1. bcc Na, ε_biax = -0.75% in the (111) plane: hybrid DFT (HSE06) (remark: doubtful: the k-mesh, or the interpolation on it, may be too coarse) energy difference ΔE with respect to the unstrained lattice 0.247 meV/atom
2. Ga2SbBi (space group I-42d): DFT (PBEsol) average volume per atom 30.1 A^3/atom
3. Ge6SSeTe4 (space group P3m1), ε_biax = -3% in the (0001) plane: r²SCAN+rVV10 (remark: without LO-TO splitting) top zone-centre optical mode 249 cm^-1
4. Ta2VPt (space group P4/mmm): MACE-MPA-0 (machine-learned potential) (remark: without LO-TO splitting) top zone-centre optical mode 198 cm^-1
5. post-perovskite MgGeO3, ε_biax = -0.5% in the (100) plane: CHGNet 0.3.0 (machine-learned potential) energy difference ΔE with respect to the unstrained lattice 0.507 meV/atom, average in-plane stress (tensile positive) -1.712 GPa
6. NbW2TiC4 (space group Cmm2): PET-OMat-S (machine-learned potential) lowest zone-center optical phonon frequency (negative if imaginary) 165.8 cm^-1
7. Ru5Ni (space group P-6m2), +3.6% uniaxial deformation along [1-100], cell otherwise fixed: hybrid DFT (HSE06) average DOS within approximately ±0.2 eV of the Fermi level 0.694 states/eV per atom, energy difference ΔE with respect to the unstrained lattice 27.89 meV/atom, uniaxial stress (+ tensile, − compressive) 18.59 GPa
8. Ti7InN2 (space group Fm-3m): AM05 average DOS within approximately ±0.2 eV of the Fermi level 1.074 states/eV per atom